According to r2SCAN+rVV10, In2Se5 (Cc) has a bulk modulus of 21 GPa.

According to r2SCAN, BeGeN2 (Pna21) has a bulk modulus of 208 GPa.

At the r2SCAN level, Ca6Y2O9 (P-31m) shows a bulk modulus of 108 GPa.

At the r2SCAN level, KTi3N4 (R-3m) shows a bulk modulus of 183 GPa.

At the r2SCAN level, Mg2Ru3Al2 (I4/mmm) shows a bulk modulus of 111 GPa.

According to r2SCAN+U, TaV2O6 (P1) has a bulk modulus of 157 GPa.

According to r2SCAN+U, Bi14Mg3Ni5As2O48 (P2) has a bulk modulus of 153 GPa.

At the r2SCAN level, Hf2Ta5Fe6 (R-3m) shows a bulk modulus of 168 GPa.

At the r2SCAN level, Sr2La2Cu3O10 (I4/mmm) shows a bulk modulus of 158 GPa.

According to r2SCAN, tantala (Ta2O5) (Pnma) has a bulk modulus of 68 GPa.

According to PBEsol, La2CuPd5S8 (Pmmm) has a bulk modulus of 110 GPa.

According to r2SCAN+rVV10, Y4MnS7 (Cm) has a bulk modulus of 80 GPa.

At the r2SCAN+U+rVV10 level, gadolinium cuprate (Gd2CuO4) (I4/mmm) shows a bulk modulus of 162 GPa.

At the r2SCAN level, K2Pb2Ti2O7 (P-3) shows a bulk modulus of 38 GPa.

At the r2SCAN+rVV10 level, MgIn2HfSe4 (P2/m) shows a bulk modulus of 46 GPa.

At the r2SCAN+rVV10 level, Ba2Pa2O7 (Fd-3m) shows a bulk modulus of 117 GPa.

At the r2SCAN level, Pd2Cu (P-3m1) shows a bulk modulus of 177 GPa.

At the r2SCAN level, wadeite-type Rb2HfSi3O9 shows a bulk modulus of 71 GPa.

According to r2SCAN, CaBiZnVO6 (Pnma) has a bulk modulus of 78 GPa.

At the r2SCAN level, CuMg4Zn12Be2AlTe20 (P1) shows a bulk modulus of 48 GPa.

According to r2SCAN, PdTaO4 (Cmmm) has a bulk modulus of 186 GPa.

At the r2SCAN+rVV10 level, ordered SnTe0.75Se0.25 (Pm-3m) shows a bulk modulus of 48 GPa.

At the r2SCAN level, Sc17Ti4Ta4C21 (P-1) shows a bulk modulus of 158 GPa.

According to r2SCAN+rVV10, cubic calcium metagermanate perovskite (Pm-3m) has a bulk modulus of 211 GPa. Experiment gives CaGeO3 (GdFeO3-type perovskite, Pnma) a bulk modulus of 194 GPa (isothermal, from high-pressure compression).